{"compound": "Ru2RhAl3", "space_group": "P4/mmm", "method": "HSE", "density of states within about 0.2 eV of the Fermi level [states/eV per atom]": 0.357}
{"compound": "Hf₂Ru", "space_group": "#139", "method": "SCAN", "density of states within about 0.2 eV of the Fermi level [states/eV per atom]": 0.927, "mean Fermi velocity [10⁵ m/s]": 3.622}
{"compound": "Pt3SSe2Te3", "space_group": "P3m1", "system": "+3% uniaxial strain along [1-100], other dimensions held", "method": "r2SCAN+D3(BJ)", "density of states within about 0.2 eV of the Fermi level [states/eV per atom]": 0.291, "energy relative to the unstrained cell [meV/atom]": 10.16, "uniaxial stress, positive in tension [GPa]": 4.741}
{"compound": "Ca2SnSb2", "space_group": "Immm", "method": "r²SCAN", "density of states within about 0.2 eV of the Fermi level [states/eV per atom]": 0.321}